Simulation summary

r²SCAN gives Ca3Ta2O8 (space group No. 64) a second-order elastic constant C44 of 26.5 GPa, a second-order elastic constant C55 of 44.4 GPa and a second-order elastic constant C66 of 48.8 GPa. r²SCAN gives Y2NiCuC (space group No. 123) a second-order elastic constant C11 of 206 GPa, a second-order elastic constant C12 of 41.9 GPa, a second-order elastic constant C13 of 54.0 GPa, a second-order elastic constant C33 of 283 GPa, a second-order elastic constant C44 of 36.4 GPa and a second-order elastic constant C66 of 35.1 GPa. r2SCAN+rVV10 predicts that C3H9SBr (space group No. 11) has a second-order elastic constant C46 of 0.3 GPa. r2SCAN+rVV10 predicts that C10H10CoN4O4 (space group No. 14) has a second-order elastic constant C46 of 1.3 GPa. r²SCAN gives Sc6FeGa2 (space group No. 189) a second-order elastic constant C11 of 126 GPa, a second-order elastic constant C12 of 41.2 GPa, a second-order elastic constant C13 of 55.6 GPa, a second-order elastic constant C33 of 102 GPa and a second-order elastic constant C44 of 55.6 GPa. r²SCAN gives NaMg2IO6 (space group No. 58) a second-order elastic constant C11 of 235 GPa, a second-order elastic constant C12 of 62.7 GPa, a second-order elastic constant C13 of 67.2 GPa, a second-order elastic constant C22 of 224 GPa, a second-order elastic constant C23 of 75.9 GPa and a second-order elastic constant C33 of 185 GPa. r²SCAN predicts that MgCu3Al2 (space group No. 123) has a second-order elastic constant C11 of 128 GPa, a second-order elastic constant C12 of 97.1 GPa, a second-order elastic constant C13 of 97.0 GPa, a second-order elastic constant C33 of 136 GPa, a second-order elastic constant C44 of 97.7 GPa and a second-order elastic constant C66 of 79.2 GPa. r²SCAN gives Y2Ni3RhGa4 (space group No. 115) a second-order elastic constant C11 of 170 GPa, a second-order elastic constant C12 of 95.0 GPa, a second-order elastic constant C13 of 114 GPa, a second-order elastic constant C33 of 158 GPa, a second-order elastic constant C44 of 50.0 GPa and a second-order elastic constant C66 of 48.4 GPa. r²SCAN gives La3Pd4P4 (space group No. 71) a second-order elastic constant C44 of 73.3 GPa, a second-order elastic constant C55 of 52.8 GPa and a second-order elastic constant C66 of 51.0 GPa. r2SCAN+rVV10 predicts that MgCrO4·5H2O (space group No. 2) has a second-order elastic constant C11 of 61.2 GPa, a second-order elastic constant C12 of 32.8 GPa, a second-order elastic constant C13 of 24.7 GPa, a second-order elastic constant C22 of 61.8 GPa, a second-order elastic constant C23 of 23.9 GPa and a second-order elastic constant C33 of 53.6 GPa. r²SCAN gives BaRhPt (space group Imma) a second-order elastic constant C44 of 55.5 GPa, a second-order elastic constant C55 of 57.3 GPa and a second-order elastic constant C66 of 39.5 GPa. r²SCAN gives CsC4O3N2H4I (space group No. 2) a second-order elastic constant C24 of 1.0 GPa, a second-order elastic constant C25 of 0.2 GPa, a second-order elastic constant C26 of 3.1 GPa, a second-order elastic constant C34 of 1.1 GPa, a second-order elastic constant C35 of 0.7 GPa and a second-order elastic constant C36 of 1.6 GPa. r²SCAN gives Ba3Ga3Si (space group No. 44) a second-order elastic constant C11 of 69.4 GPa, a second-order elastic constant C12 of 18.7 GPa, a second-order elastic constant C13 of 12.8 GPa, a second-order elastic constant C22 of 65.5 GPa, a second-order elastic constant C23 of 19.3 GPa and a second-order elastic constant C33 of 43.7 GPa. r2SCAN+rVV10 predicts that InS (space group No. 187) has a second-order elastic constant C11 of 82.2 GPa, a second-order elastic constant C12 of 29.6 GPa, a second-order elastic constant C13 of 13.7 GPa, a second-order elastic constant C33 of 34.2 GPa and a second-order elastic constant C44 of 11.0 GPa. r2SCAN+rVV10 gives Y5SnSe5 (space group No. 12) a second-order elastic constant C44 of 28.2 GPa, a second-order elastic constant C55 of 51.4 GPa, a second-order elastic constant C66 of 28.4 GPa, a second-order elastic constant C15 of -14.2 GPa, a second-order elastic constant C25 of 0.5 GPa and a second-order elastic constant C35 of 18.3 GPa. r²SCAN predicts that Sc3RhZn3Ge2 (space group No. 189) has a second-order elastic constant C11 of 167 GPa, a second-order elastic constant C12 of 58.7 GPa, a second-order elastic constant C13 of 87.7 GPa, a second-order elastic constant C33 of 160 GPa and a second-order elastic constant C44 of 73.2 GPa. r²SCAN predicts that Y3Ga5 (space group Pnma) has a second-order elastic constant C11 of 112 GPa, a second-order elastic constant C12 of 45.7 GPa, a second-order elastic constant C13 of 64.8 GPa, a second-order elastic constant C22 of 155 GPa, a second-order elastic constant C23 of 48.1 GPa and a second-order elastic constant C33 of 112 GPa. r2SCAN+rVV10 predicts that Cs2Tb6N2Te7 (space group No. 12) has a second-order elastic constant C44 of 16.9 GPa, a second-order elastic constant C55 of 20.7 GPa, a second-order elastic constant C66 of 17.5 GPa, a second-order elastic constant C15 of 1.7 GPa, a second-order elastic constant C25 of 7.4 GPa and a second-order elastic constant C35 of 6.9 GPa. r2SCAN+rVV10 gives LaMnSb2 (space group No. 129) a second-order elastic constant C11 of 120 GPa, a second-order elastic constant C12 of 49.1 GPa, a second-order elastic constant C13 of 37.8 GPa, a second-order elastic constant C33 of 106 GPa, a second-order elastic constant C44 of 40.2 GPa and a second-order elastic constant C66 of 56.2 GPa. r²SCAN gives SrLaCuRuO6 (space group No. 7) (remark: elastically unstable) a second-order elastic constant C44 of 74.1 GPa, a second-order elastic constant C55 of 72.2 GPa, a second-order elastic constant C66 of -32.5 GPa, a second-order elastic constant C15 of -10.2 GPa, a second-order elastic constant C25 of 5.9 GPa and a second-order elastic constant C35 of -0.5 GPa. r2SCAN+rVV10 gives SrCdBi2 (space group No. 139) a second-order elastic constant C11 of 87.5 GPa, a second-order elastic constant C12 of 29.0 GPa, a second-order elastic constant C13 of 20.9 GPa, a second-order elastic constant C33 of 43.9 GPa, a second-order elastic constant C44 of 21.0 GPa and a second-order elastic constant C66 of 32.7 GPa. r²SCAN gives Mg5Zn6 (space group No. 65) a second-order elastic constant C44 of 21.4 GPa, a second-order elastic constant C55 of 30.5 GPa and a second-order elastic constant C66 of 55.9 GPa. r²SCAN predicts that ordered W0.2Mo0.8 (space group No. 12) has a second-order elastic constant C46 of -26.7 GPa. r²SCAN gives BaIn3Ga (space group No. 63) a second-order elastic constant C44 of 27.3 GPa, a second-order elastic constant C55 of 16.9 GPa and a second-order elastic constant C66 of 26.4 GPa.